Computed values

the abstraction reaction F + Rh(Me-amd)(CO)2 → HF + Rh(CH3NC(CH2)NCH3)(CO)2 (gas phase) (Me-amd: N,N'-dimethylacetamidinate) was studied in ωB97X-D3(BJ), where its Rh Hirshfeld charge (first product) equals 0.22 e, its r(F–H) for the bond formed in the second product equals 0.93 Å, its Mayer bond order of the new F-H bond in the second product equals 0.97 and its charge on the fluorine centre in the second product by Hirshfeld partitioning equals -0.22 e.